* alpha-trisilicon tetranitride (P31c, trigonal), substitutional lanthanum on the silicon site, Wyckoff 6c, CN = 4 (N), d_avg = 1.74 Å: DD-RSH-CAM (remark: less sure for a partly filled d or f shell; the carriers may be the host's own; this method missed its lab check) charge-state transition level (0/-) referenced to the VBM 3.09 eV, charge-state transition level (0/-) under the CBM 4.17 eV
* aqueous-phase scission of the indium–antimony bond in In(OH)2(H2O)-SbH2 (a molecular model for InSb) by HCl, etchant conc. 1 M, its parts pre-associated, 3 added explicit waters, alternate to the lowest path located, metal takes up the entering group first: LC-ωPBE-D3(BJ)/SMD//B3LYP-D4 (remark: this method missed its lab check; the vibrations don't confirm a saddle; the metal has fewer neighbors than in many solids, so may react far more easily than its film; the metal may hold too few waters; ωB97M-V's barriers on metals are below measured ones) activation free energy at 25 °C (largest rise from the reactants or any earlier minimum) 130.1 kJ/mol
* Cu (Fm-3m), P trapped at a vacancy, P next to 12 Cu: r2SCAN meta-GGA (remark: rough, from a coarse k-mesh) trace of the relaxation volume tensor 1.5 Å^3
* H2O on α-cristobalite SiO2(101) with 4.9 OCH3/nm², adsorbed without dissociation, 0.61/nm²: r2SCAN+rVV10 (remark: not checked against measurements; at best metastable, as a reacted form is lower in r2SCAN+rVV10) ΔE_ads (negative means binding) -0.48 eV
* a-InGaZnO4 (low density, 5.53 g/cc), O atom (bonded to 3 In; to 4 In without the defect; 2.40 Å from the defect) at an O vacancy holding one H (charge +1; as H on metal; the missing O was bonded to 3 In and 1 Ga; nearest metals Ga at 1.9 Å, In at 2.2 Å, In at 2.4 Å, In at 2.6 Å and Zn at 3.3 Å): HSE06 on r2SCAN geometries (remark: such values missed their lab check; a learned potential made the glass; includes a lasting rearrangement of the glass; the sign means little, as η is near 1) NQCC C_Q for ¹⁷O 4.76 MHz
* gaseous HfMe(NMe2)2⁻, singlet, anion of: bis(dimethylamido)(methyl)hafnium: ωB97X-D3(BJ) ZPE 5.294 eV
* reaction Al(N(CH3)2)(acac)* → Al(acac)* + N(CH3)2* on Al-terminated θ-CuAl2(001), acac: acetylacetonate: optB88-vdW//rev-vdW-DF2 (remark: this method puts whole depositions too far uphill; the surface itself rearranges) reaction energy with each species adsorbed separately 0.67 eV
* an isolated pair of neutral V and Ba atoms, lowest electronic state found, spin-unrestricted: scalar-relativistic CCSD(T) (remark: unlike r2SCAN's) net number of unpaired electrons at 1.8 Å 1
* LuNi2Ge2 (lutetium nickel germanide) (I4/mmm, tetragonal): r2SCAN meta-GGA (remark: not checked against measurements) electron-phonon interaction constant lambda 0.484, λtr (∥ a) 0.579, λtr along the c axis 0.492, ωln (log-averaged phonon frequency) 12.2 meV
* SiMeCl3 adsorbed on Si(100)-(2×1), with one Cl on each dimer atom, adsorbed without dissociation, 0.85/nm²: ωB97M-V//r2SCAN+rVV10 (remark: not checked against measurements) ΔE_ads (negative means binding) -0.34 eV
* aluminium (Al) (Fm-3m, cubic), (111) cleavage with F occupying interstitial sites on the fracture plane, F areal density 3.63 nm⁻², i.e. 1 per 4 in-plane primitive cells, uncharged cell, interlayer spacing 2.30 Å at the cut: r2SCAN meta-GGA rigid decohesion energy at an opening of 2.2 Å 0.824 J/m2, energy per unit area to pull the two halves far apart without relaxation 0.972 J/m2
* a-GaZnO (Ga:Zn = 2:1), O atom (bonded to 2 Ga and 1 Zn; 2.60 Å from the defect) at an O vacancy holding one H (charge -1; as H on metal; the missing O was bonded to 3 Ga; nearest metals Ga at 1.9 Å, Ga at 1.9 Å, Ga at 2.3 Å, Zn at 3.2 Å and Ga at 3.3 Å): HSE06 on r2SCAN geometries (remark: such values missed their lab check; a learned potential made the glass; metals trap two of the electrons, and in HSE06 such forms are almost never as stable as charge +1) NQCC C_Q for ¹⁷O 5.35 MHz
* clean (0001) facet of α-phase Al2O3, ordered monolayer of the thiol C12H23F3S (R-SH → RS* + H*, R = 12,12,12-trifluorododecyl, H* on a surface anion): optB88-vdW on rev-vdW-DF2 geometries (remark: not checked against measurements; a small difference, which magnifies errors; at one density or more, includes a rearrangement of the surface; at one density or more, a surface atom has sunk, which raises the work function, and another form may be as low) reaction energy per additional molecule as coverage goes from 3.41 to 3.83 nm⁻² (negative if favourable) -2.1 eV
* clean (110) surface of tungsten, tetrakis(tert-butoxo)hafnium adsorbed on a full inhibitor layer of (dimethylamino)trimethylsilane (bound by SiMe3(NMe2) → SiC5H14N* + ½ H2; 2.0 per nm²), slab cell with a surface area of 1.48 nm²: transition-state theory on optB88-vdW//r2SCAN+rVV10 (remark: not checked against measurements; with estimated vibrations) log10 k_des (k_des in s⁻¹) for desorption of the intact molecule at 150 °C 9.2, log10 k_des (k_des in s⁻¹) for desorption of the intact molecule at 250 °C 11.5, log10 k_des (k_des in s⁻¹) for desorption of the intact molecule at 350 °C 13.0
* non-crystalline HfO2 carrying 6.7 OH per nm² of surface, surface Hf atom (bonded to 6 O, and to 2 O of the adsorbate; 3.1 Å below the adsorbate-free surface's top heavy atom) beside reacted tBuCOOH (split into C5H9O2 (on Hf) and H (on O)), adsorbate coverage of 0.84 per nm²: HSE06 ΔSCF on r2SCAN+rVV10 geometries (remark: its lab check passed, but had no case like this; one small patch, and a learned potential made the glass; other products may be lower; less sure for a transition metal in a compound) XPS chemical shift of Hf 4f7/2 from the substrate component 0.43 eV
* cobalt metal (Co) (P63/mmc, hexagonal), suspended 0.46 nm diameter [2-1-10]-oriented nanowire, 4 atoms/cell, 300 K, I ∥ wire axis: r2SCAN on rescaled PBEsol geometries (remark: not checked against measurements) ballistic conductance Gb 3.96 G₀, conductance per unit cross-section in the ballistic limit 1.79 ×10¹⁵ S/m², Sharvin conductance per unit area relative to the bulk value 1.69, (σ/τ)/(σ/τ)_bulk at equal constant τ 1.78, majority-spin fraction of the ballistic conductance 38 %
* clean (110) surface of molybdenum, reaction Mo(CO)6 → Mo(CO)5* + CO* at a full inhibitor layer of acetylacetone (enol) (bound by Hacac → C5H7O2* + ½ H2; 3.3 per nm²), slab cell with a surface area of 1.54 nm²: rev-vdW-DF2//r2SCAN+rVV10 (remark: not checked against measurements; from a constrained structure, not a true saddle) apparent barrier (transition state vs. separated reactants) 1.05 eV, activation barrier from the adsorbed state 1.43 eV, change in transition-state energy on inhibition, inhibited minus uninhibited, most favourable site on each surface 5.67 eV
* aqueous [Ru(C3H5O3)(H2O)4]²⁺, octahedral, doublet, ligand bound by 1 alcohol OH and 1 carboxyl O, protonated at coordinated alcohol O; ligand, in any protonation state: L-lactate: ωB97M-V/SMD//B3LYP-D4 with no outer waters intrinsic atomic orbital (IAO) charge of the Ru atom 1.41 e, intrinsic atomic orbital charge on the L-lactate ligand -0.36 e, average net charge per water ligand from IAO population analysis 0.24 e, intrinsic atomic orbital (IAO) charge of the most positive hydrogen 0.456 e, electron spin population at the ruthenium centre 0.91
* Cl loss from adsorbed Mo(NH3)Cl4 to give Mo(NH3)Cl3* and Cl* on β-Mo2N(001) with Mo/N termination: r2SCAN+rVV10//rev-vdW-DF2 (remark: this method puts whole depositions too far uphill; may include the slab's own magnetism) reaction energy with each species adsorbed separately 0.11 eV
* near-interface N dangling bond back-bonded to two Si for Si2N2O on Si(001), d_int = 4.6 Å (in a-Si2N2O, from interface #1): HSE06 hybrid DFT (remark: one site in one model; shallow levels aren't counted) charge state of lowest formation energy over the whole Si band gap -1 e
* hydrogenated amorphous silicon carbide (SiC:H) with 42% H (modelled as Si40C44H60), reaction Si-C + H2O → Si-OH + H-C of one molecule with one Si-C bond, at one 1.9 Å bond picked as typical, with the attacked Si bonded to 4 C, and the leaving C to 2 H and 2 Si at angles of 106°, 108° and 109° to the bond: transition-state theory on r2SCAN+rVV10 (remark: not checked against measurements; the glass is a bond-switching model; no tunnelling or back reaction) pre-exponential factor including the ZPE term at 25 °C (log10 of the value in s⁻¹) 14.4, intrinsic rate constant at 400 °C with the molecule in place at the bond (log10 of the value in s⁻¹) -9.9, log10 of the rate in s⁻¹, normalized per bond, at the equilibrium gas loading for 1 bar and 400 °C -15.4, pre-exponential factor including the ZPE term at 400 °C (log10 of the value in s⁻¹) 13.0, intrinsic rate constant at 900 °C with the molecule in place at the bond (log10 of the value in s⁻¹) -0.6, log10 of the rate in s⁻¹, normalized per bond, at the equilibrium gas loading for 1 bar and 900 °C -6.5
* elemental tantalum (Ta) (Im-3m, cubic), freestanding 1.82-nm-thick (100)-oriented thin film, 11 atomic layers thick, [011] transport direction, T = 300 K: RPBE on rescaled r2SCAN geometries (remark: not checked against measurements) ballistic conductance divided by width (Gb/W) 26.9 G₀/nm, conductance per unit cross-section in the ballistic limit 1.14 ×10¹⁵ S/m², Sharvin conductance per unit area relative to the bulk value 0.674, (σ/τ)/(σ/τ)_bulk at equal constant τ 0.565
* hydroxylated monoclinic ZrO2(-111), with 4.5 bridging OH per nm², reaction O-H* + Ru(EtCp)2 → O-Ru(EtCp)* + EtCpH (Ru(EtCp)2 = bis(ethylcyclopentadienyl)ruthenium) at a full inhibitor layer of butanal (bound by butanal + H* → C4H9O*; 3.0 per nm²), less one molecule per cell,, 1.33 nm² cell: ωB97M-V//r2SCAN+rVV10 (remark: not checked against measurements) ΔE, separated reactants → adsorbed products 1.41 eV
* CH2C(O)CHCO* + O* → CHC(O)CHCO* + OH* on Ru(10-11): optB88-vdW//rev-vdW-DF2 (remark: not checked against measurements) reaction energy with each species adsorbed separately 0.80 eV